DFT results

r2SCAN + SOC predicts that ZrNb2Mn9 (#166) has an orbital moment of Nb with magnetisation in the [0.50 1 0.05] direction of -0.005 μB and an orbital moment of Nb with magnetisation in the [0.50 1 −0.69] direction of -0.006 μB. r2SCAN+rVV10 with HSE06 band edges gives the point defect Mn_Ho in CsHoCdTe3 (#63) (under the most favorable growth conditions for the defect) an energy of formation for net charge +1 with the electron chemical potential at the VBM of 0.89 eV, an energy of formation for net charge 0 with the electron chemical potential at the VBM of 0.74 eV and an energy of formation for net charge -1 with the electron chemical potential at the VBM of 1.32 eV. DFT (r2SCAN) gives CrNiPd4 (#12) an average atomic basin volume of chromium from Bader analysis of 10.4 Å^3, an average atomic basin volume of nickel from Bader analysis of 11.5 Å^3 and an average atomic basin volume of palladium from Bader analysis of 15.8 Å^3. DFT (r2SCAN) gives Ti5CrMn4 (#123) an average atomic basin volume of titanium from Bader analysis of 10.6 Å^3, an average atomic basin volume of chromium from Bader analysis of 18.1 Å^3 and an average atomic basin volume of manganese from Bader analysis of 17.2 Å^3. r2SCAN+rVV10 gives the monoclinic NbAs2 (10-1)/TaN (10-10) [P-62m] interface a work of separation per unit area of 2.06 J m-2, a closest atomic contact across the interface of 2.51 Å and a work function of NbAs2 minus that of TaN of 0.60 eV. r2SCAN+U predicts that FrCuMnF6 (P-1) has a d_NN(Mn–F) of 1.84 Å, a d_NN(Cu–F) of 1.87 Å and a d_NN(Fr–F) of 3.16 Å. r2SCAN + SOC predicts that Zr4FeAu (#124) has a magneto-crystalline anisotropy energy density K_MCA of -0.38 MJ/m³ and a MAE of -0.29 meV per magnetic atom. DFT (r2SCAN) gives Sc3OsZn2 (#65) a V_zz(Os) of -13.4 ×10²¹ V/m², an EFG asymmetry parameter η at the Os site of 0.87, an absolute value of eQV_zz/h at the osmium nucleus of 280 MHz and a highest zero-field quadrupole resonance frequency of the Os nuclei of 156 MHz. DFT (r2SCAN) predicts that Ca2IrPd3Sn4 (#115) has an absolute value of eQV_zz/h at the iridium nucleus of 71.5 MHz and a highest zero-field quadrupole resonance frequency of the Ir nuclei of 35.8 MHz. hybrid DFT (HSE06) predicts that the point defect V_Sm in Sm3Au3Bi4 (#220) (remark: further charges may be stable; 4f levels left out) has a charge-state transition level (−1/−3) referenced to the VBM of 0.27 eV and a charge-state transition level (−1/−3) under the CBM of 0.50 eV. r2SCAN+U gives CuAu2F12 (#15) a V_zz(Au) of -10.0 ×10²¹ V/m² and an EFG asymmetry parameter η at the Au site of 0.44. r2SCAN with HSE06 band edges predicts that the point defect V_Ge in CaGe4O9 (#5) (4c position, (x, y, z) = (0.22, 0.29, 0.32)) (remark: further charges may be stable) has a luminescence band width at 300 K for capture of a hole by the defect with charge -1 of 0.79 eV. r2SCAN+rVV10 with HSE06 band edges predicts that rhombohedral PtTe (0001) on top of orthorhombic FeSe2 (010) (remark: this method failed a lab check: a barrier's change between two metals on one substrate) has a barrier height Φ_Bn of 1.05 eV and a barrier height Φ_Bp of 0.50 eV. hybrid DFT (HSE06) gives the point defect Te_Bi in BiSb7Te12 (#12) (remark: further charges may be stable) a charge-state transition level (+1/−1) referenced to the VBM of 0.23 eV and a charge-state transition level (+1/−1) under the CBM of 0.26 eV. DFT (r2SCAN) predicts that CaCu3Cr2Sb2O12 (#201) has a Curie temperature (Tc) of 128 K, a mean-field ordering temperature of 180 K, a Weiss temperature θ_W of -97 K, a magnon bandwidth of 82 meV and an exchange stiffness of 1.9 pJ/m. DFT (r2SCAN) gives Ti2Ni2IrPdAl2 (#115) an absolute value of eQV_zz/h at the iridium nucleus of 17.7 MHz and a highest zero-field quadrupole resonance frequency of the Ir nuclei of 8.98 MHz.